Computed values

Calculations on Mn(W) in D019 WIr3 (8.33% Mn doping) with PBEsol yield a density of electronic states g(E) within roughly 0.4 eV on either side of the Fermi level of 0.550 states/eV per atom, a spin polarization near EF of 8.01 %, a total magnetic moment per cell of 3.966 Bohr magnetons and a maximum site-projected spin moment of 3.405 Bohr magnetons. Calculations on IrWO5 [Pm] with HSE06 yield a density of electronic states g(E) within roughly 0.4 eV on either side of the Fermi level of 0.191 states/eV per atom.